Calculated properties

formula  symmetry  method  result
cubic Y$_3$Te$_3$S  I4$_1$32, cubic  r2SCAN, from the optical spectrum  Drude plasma frequency 2.40 eV
orthorhombic In$_4$AsP$_3$  Amm2, orthorhombic  HSE06 with spin-orbit coupling where it matters, at 300 K  m*$_{DOS}$,h (HSE06) 0.54 m₀
Rb3BP2  C2/c  r2SCAN+rVV10  ΔE$_f$ -0.54 eV per atom
Ta3Cr8Al  P3m1  Meep, on r2SCAN  wire-grid polarisation extinction ratio for 365 nm light 38.1 dB; transmission of the wire grid at 365 nm 67 %
tetragonal AlOs$_5$Hf$_4$  P4/mmm, tetragonal  G0W0@r2SCAN  τ$_e$ at 2 eV (G₀W₀) 25.0 fs; G₀W₀ IMFP for 2 eV electrons 9.8 nm; G₀W₀ IMFP for 5 eV electrons 2.1 nm; hot-hole lifetime at 2 eV (G0W0) 11.2 fs; G0W0 hole inelastic mean free path at 2 eV 3.6 nm
orthorhombic ZnSiN2  Pna21  Boltzmann equation in r2SCAN  coherence fraction κ$_C$/(κ$_P$ + κ$_C$) at 300 K from r2SCAN BTE calculations 0.41 %; lattice thermal conductivity anisotropy ratio κ$_{max}$/κ$_{min}$ at 300 K (BTE, r2SCAN) 1.25; lattice thermal conductivity along the least conductive direction at 300 K (BTE, r2SCAN) 49.51 W/(m·K); ⟨Γ/ω⟩ (phonon BTE, r2SCAN, 300 K) 0.76 %; direction-averaged lattice contribution to the thermal conductivity at 300 K from Boltzmann transport theory at the r2SCAN level 54.62 W/(m·K)
orthorhombic Pd$_5$Hf  Cmmm, orthorhombic  GGA-PBEsol  electron-phonon resistivity at 300 K 7.0 micro-ohm cm
tetragonal NiLaBN  P4/nmm, tetragonal  r²SCAN  ΔE$_f$ -1.04 eV per atom